Q: What does r²SCAN+rVV10 shifted to the HSE06 gap give for Tl₆PbCl₈ [R3̄]?
A: The refractive index at long wavelengths is 2.10, the electronic permittivity is 4.39, the refractive index at 589 nm is 2.18, the birefringence at long wavelengths is 0.012, the birefringence at 589 nm is 0.018 and the Abbe number is 17.

Q: What does r2SCAN meta-GGA give for Ni₂Au₂In [P4/mbm]?
A: The wavelength (dip in reflectance) is 480 nm and the reflectance (dip in reflectance) is 50 %.

Task: estimate the r²SCAN+rVV10 result for K₄Sm₃NpS₈ [R3̄m].
Answer: energy of formation -2.12 eV/atom

Task: estimate the r2SCAN meta-GGA result for LaRh₃SnB [Cmcm].
Answer: states at the Fermi level 0.36 per eV per atom

Q: What does r2SCAN meta-GGA give for Hf4CuAlN2 [P-6m2]?
A: The states at Fermi level with spin-orbit coupling is 0.42 per eV per atom and the cohesive energy with spin-orbit coupling is 6.19 eV/atom.

Q: What does r2SCAN meta-GGA give for LaAuZn₃ [Cmcm]?
A: The electrons per atom (filled shells, La 5d) is 2.6, the band centre from the Fermi level (filled shells, La 5d) is -2.09 eV, the electrons per atom (filled shells, La 4f) is 0.2, the band centre from the Fermi level (filled shells, La 4f) is -1.58 eV, the electrons per atom (filled shells, Au 5d) is 9.7 and the band centre from the Fermi level (filled shells, Au 5d) is -4.83 eV.

Task: estimate the r²SCAN+rVV10 result for PdSe2S4Cl2 [P-1].
Answer: electron density of states mass 5.8 m_e, effective density of conduction states at 300 K 3.5e+20 per cm³, distance to the next conduction band 0.56 eV, hole mass 3.5 m_e, hole density of states mass 3.8 m_e and effective density of valence states at 300 K 1.9e+20 per cm³

Task: estimate the r2SCAN meta-GGA result for Mo2CoNi [Pmm2].
Answer: resistivity times mean free path along worst axis 13.2 ×10⁻¹⁶ Ω m²